{"compound": "Ag2Nb", "space_group": "P6/mmm", "system": "under +2.25% shear between [0001] and [1-100]", "method": "SCAN", "average DOS within approximately ±0.2 eV of the Fermi level [states/eV per atom]": 0.274, "avg. Fermi velocity v_F [10⁵ m/s]": 5.379}
{"compound": "Mo4Ti3", "space_group": "I4/mmm", "system": "external pressure of 5 GPa", "method": "r2SCAN+SOC", "average DOS within approximately ±0.2 eV of the Fermi level [states/eV per atom]": 0.987}
{"compound": "TaHf2Se6", "space_group": "C2/m", "method": "rev-vdW-DF2", "average DOS within approximately ±0.2 eV of the Fermi level [states/eV per atom]": 0.325}
{"compound": "Tl2SiSTe2", "space_group": "I4mm", "method": "PBEsol", "remark": "doubtful", "average DOS within approximately ±0.2 eV of the Fermi level [states/eV per atom]": 0.276}
{"compound": "V5Nb", "space_group": "P-3m1", "method": "OFR2", "average DOS within approximately ±0.2 eV of the Fermi level [states/eV per atom]": 1.603}
{"compound": "Sn6NO", "space_group": "R-3", "method": "vdW-DF-cx", "average DOS within approximately ±0.2 eV of the Fermi level [states/eV per atom]": 0.544}
{"compound": "Rh2AgGe", "space_group": "Fm-3m", "method": "PBEsol+SOC", "average DOS within approximately ±0.2 eV of the Fermi level [states/eV per atom]": 0.420, "avg. Fermi velocity v_F [10⁵ m/s]": 4.781, "G_Hill [GPa]": 26.67, "modulus of elasticity (Hill average) [GPa]": 76.75, "stiffness matrix element C11 [GPa]": 261.6, "stiffness matrix element C12 [GPa]": 183.1}
{"compound": "Ge2S3Te", "system": "sheet, +0.8% biaxial strain in its plane", "method": "WC", "average DOS within approximately ±0.2 eV of the Fermi level [states/eV per atom]": 0.239}
{"compound": "NiPt2La3Mg3", "space_group": "P-62m", "method": "r²SCAN", "average DOS within approximately ±0.2 eV of the Fermi level [states/eV per atom]": 0.750}
{"compound": "SnPtU", "space_group": "P-62m", "system": "under uniaxial strain of +1.5% in the [1-100] direction", "method": "LDA", "average DOS within approximately ±0.2 eV of the Fermi level [states/eV per atom]": 2.632, "spin polarisation near the Fermi level [%]": 71.78, "maximum local spin moment [μ_B]": 2.194}
{"compound": "Ni5IrTaTi", "space_group": "Pmm2", "method": "LDA", "remark": "doubtful", "average DOS within approximately ±0.2 eV of the Fermi level [states/eV per atom]": 0.466}
{"compound": "NiPtCoFe", "space_group": "Pmmm", "method": "rMS-RPBEl", "average DOS within approximately ±0.2 eV of the Fermi level [states/eV per atom]": 0.433, "avg. Fermi velocity v_F [10⁵ m/s]": 4.837, "spin polarisation near the Fermi level [%]": -17.93, "maximum local spin moment [μ_B]": 3.030}